Computed values

According to DFT-PBEsol, Ba2N (dibarium nitride) (space group R-3m, no. 166) (shear strain of +4.5% between the [11-20] and [0001] directions) has a mean distance to the nearest neighbour of 2.703 Å, a shortest distance from N to its first shell of neighbours of 2.703 Å and a longest distance from N to its first shell of neighbours of 2.706 Å.